DFT results

| Crystal | Symmetry | Functional | Result |
|---|---|---|---|
| Ca$_{2}$Fe$_{22}$O$_{33}$ | P1 | r²SCAN+U | average Bader charge of Ca 1.62 e; average Bader charge of Fe 1.80 e; average Bader charge of O -1.30 e |
| Ba$_{2}$CuAu$_{6}$Sn | C2/m | r2SCAN | average Bader charge of Ba 1.43 e; average Bader charge of Cu 0.25 e; average Bader charge of Au -0.62 e; average Bader charge of Sn 0.60 e |
| Sr8AuBi5 | I-4 | r²SCAN+rVV10 | average Bader charge of Sr 1.36 e; average Bader charge of Au -1.14 e; average Bader charge of Bi -1.95 e |
| Ba$_{4}$LaSn$_{3}$O$_{12}$ | Im$\bar{3}$m | r2SCAN | average Bader charge of Ba 1.60 e; average Bader charge of La 2.09 e; average Bader charge of Sn 2.54 e; average Bader charge of O -1.34 e |
| LaZnC | C2/m | r2SCAN | average Bader charge of La 1.63 e; average Bader charge of Zn -0.60 e; average Bader charge of C -1.02 e |
| YHfZr2N4 | R3m | r2SCAN | average Bader charge of Y 1.80 e; average Bader charge of Hf 2.16 e; average Bader charge of Zr 1.99 e; average Bader charge of N -1.98 e |
| V$_{2}$Mn | Cmcm | r2SCAN | average Bader charge of V 0.41 e; average Bader charge of Mn -0.82 e |
| antarcticite (CaCl$_{2}$·6H$_{2}$O) | - | r²SCAN+rVV10 | average Bader charge of Ca 1.69 e; average Bader charge of O -1.25 e; average Bader charge of H 0.61 e; average Bader charge of Cl -0.75 e |
| Fe$_{2}$(OH)$_{3}$Cl (iron(II) hydroxychloride) | C2/m | r²SCAN+U | average Bader charge of Fe 1.48 e; average Bader charge of O -1.32 e; average Bader charge of H 0.58 e; average Bader charge of Cl -0.75 e |
| Ba2InTeSe5 | Cmc21 | r²SCAN+rVV10 | average Bader charge of Ba 1.47 e; average Bader charge of In 1.09 e; average Bader charge of Te 0.63 e; average Bader charge of Se -0.93 e |
| Sc$_{3}$Rh$_{2}$Cu | P4/mmm | r2SCAN | average Bader charge of Sc 1.55 e; average Bader charge of Rh -1.67 e; average Bader charge of Cu -1.32 e |
| Hf$_{5}$Mn$_{4}$Co | P4/mmm | r2SCAN | average Bader charge of Hf 1.07 e; average Bader charge of Mn -1.01 e; average Bader charge of Co -1.32 e |
| Cs$_{6}$Au$_{2}$I$_{3}$Cl | C2/m | r²SCAN+rVV10 | average Bader charge of Cs 0.81 e; average Bader charge of Au -0.79 e; average Bader charge of I -0.80 e; average Bader charge of Cl -0.86 e |
| Sc$_{6}$GaAs$_{2}$ | P$\bar{6}$2m | r2SCAN | average Bader charge of Sc 1.23 e; average Bader charge of Ga -2.89 e; average Bader charge of As -2.25 e |
| SrMg$_{2}$Ag$_{2}$ | I4/mmm | r2SCAN | average Bader charge of Sr 1.39 e; average Bader charge of Mg 1.28 e; average Bader charge of Ag -1.98 e |
| AgIr$_{2}$F$_{11}$ | I4/mcm | r2SCAN | average Bader charge of Ag 0.97 e; average Bader charge of Ir 2.50 e; average Bader charge of F -0.54 e |